Simulation summary

Calculations on the (1 0 0) face of IrCo7Ni2 in No. 12 (12.5 Å film) with DFT-r2SCAN yield a magnetic moment per atom of 1.5 Bohr magnetons per atom. With DFT-r2SCAN, we obtain for the (0 0 1) face of cotunnite-type MnF2 in No. 62 (13.7 Å film) (remark: not the ground state) a magnetic moment per atom of 1.7 Bohr magnetons per atom. Calculations on Co4Ni in No. 87 with DFT-r2SCAN yield a magnetic moment per atom of 1.6 Bohr magnetons per atom. With DFT-r2SCAN, we obtain for Co6Cu2AgAl6 in No. 69 a magnetic moment per atom of 0.5 Bohr magnetons per atom. Calculations on HoPtSi in No. 62 with DFT-r2SCAN yield a magnetic moment per atom of 1.3 Bohr magnetons per atom. With DFT-HSE06, we obtain for the (1 1 0) face of TaRuCoGa in No. 216 (8.5 Å film) a magnetic moment per atom of 0.3 Bohr magnetons per atom. With optPBE-vdW, we obtain for the (110) surface of MnAu2Zn in Fm-3m (8.9 Å film) a magnetic moment per atom of 1.0 Bohr magnetons per atom. Calculations on MnTa2F12 in P-1 with HSEsol yield a magnetic moment per atom of 0.3 Bohr magnetons per atom. With vdW-DF-C09, we obtain for the (110) surface of MnAlSi in I4mm (6.4 Å film) a magnetic moment per atom of 0.4 Bohr magnetons per atom. Calculations on a (100) film of Mn2AlSi (about 8 Å thick (on the ordered crystal's own axes)) with DFT-HSE06 yield a magnetic moment per atom of 1.5 Bohr magnetons per atom. Calculations on a (101) thin film of Ti3RuZn2 (about 9 Å thick ({310} on the underlying cubic axes), with Hf for the outermost Ti) with DFT-HSE06 yield a magnetic moment per atom of 0.2 Bohr magnetons per atom. Calculations on the (1 1 0) face of NiVO4 in No. 15 (9.0 Å film) with DFT-PBEsol yield a magnetic moment per atom of 0.2 Bohr magnetons per atom. Calculations on the (11-20) face of MnFe2Co in No. 187 (4.9 Å film) with vdW-DF-C09 yield a magnetic moment per atom of 2.3 Bohr magnetons per atom. Calculations on the (001) surface of Ti2Cr2C3 in C2/m (14.4 Å film) with DFT (LDA) yield a magnetic moment per atom of 0.0 Bohr magnetons per atom. Calculations on Sc3Hf3MnTeSe in No. 174 with r2SCAN+rVV10 yield a magnetic moment per atom of 0.3 Bohr magnetons per atom. Calculations on the (110) surface of Eu2RuH6 in Fm-3m (7.8 Å film) with DFT-r2SCAN yield a magnetic moment per atom of 1.6 Bohr magnetons per atom. With r2SCAN-L, we obtain for Ba2CrNbO6 in No. 225 (remark: not the ground state) a magnetic moment per atom of 0.3 Bohr magnetons per atom. With DFT-PBEsol, we obtain for the (100) surface of Mg3MnO4 in I4/mmm (6.4 Å film) (remark: not the ground state) a magnetic moment per atom of 0.6 Bohr magnetons per atom. With vdW-DF-C09, we obtain for the (0 1 0) face of PtNi2Cu3 in No. 8 (3.9 Å film) (remark: doubtful) a magnetic moment per atom of 0.2 Bohr magnetons per atom. Calculations on the (10-10) face of CsMnBr3 in No. 194 (19.6 Å film) with r2SCAN+rVV10 (remark: not the ground state) yield a magnetic moment per atom of 1.0 Bohr magnetons per atom. Calculations on the (1 1 0) face of Pd2NiAu in No. 123 (3.9 Å film) with DFT-HSE06 (remark: doubtful: the cells may be in different spin or electronic states, so their differences needn't come from the stated change) yield a magnetic moment per atom of 0.4 Bohr magnetons per atom. Calculations on Mn2Ni4Au2N in No. 139 with DFT-r2SCAN (remark: not the ground state) yield a magnetic moment per atom of 1.0 Bohr magnetons per atom. Calculations on an isolated sheet of Zr3VS8 in No. 166 (1 layer) with HSEsol yield a magnetic moment per atom of 0.1 Bohr magnetons per atom. Calculations on CoPtNi3Cu2Al7 in Amm2 with vdW-DF2 yield a magnetic moment per atom of 0.0 Bohr magnetons per atom. With DFT-HSE06, we obtain for EuZnCuGa2 in No. 24 a magnetic moment per atom of 1.4 Bohr magnetons per atom. Calculations on the (1 1 0) face of Mn3Fe4 in No. 12 (7.6 Å film) with HISS (remark: doubtful: the result may owe much to the strain of another method's geometry) yield a magnetic moment per atom of 3.0 Bohr magnetons per atom. Calculations on the (11-20) face of MnIr3 in No. 187 (6.7 Å film) with DFT-r2SCAN (remark: doubtful) yield a magnetic moment per atom of 0.7 Bohr magnetons per atom. With r2SCAN+rVV10, we obtain for the (001) surface of CrIr4 in I4/m (9.4 Å film) a magnetic moment per atom of 0.4 Bohr magnetons per atom. Calculations on the (1 0 0) face of Fe2Co2Ni in No. 107 (6.1 Å film) with HSEsol (remark: doubtful: the run may have ended in a false, metastable or unconverged electronic or spin state) yield a magnetic moment per atom of 2.2 Bohr magnetons per atom. Calculations on the (010) surface of sigma-Ni2P2O7 in P21/c (4.9 Å film) with DFT-PBEsol (remark: not the ground state) yield a magnetic moment per atom of 0.4 Bohr magnetons per atom. With DFT-r2SCAN, we obtain for the (100) surface of RhCo5Ni2 in Pmmn (4.0 Å film) a magnetic moment per atom of 1.5 Bohr magnetons per atom. With AM05, we obtain for Ti2CrGa2 in No. 127 a magnetic moment per atom of 0.3 Bohr magnetons per atom.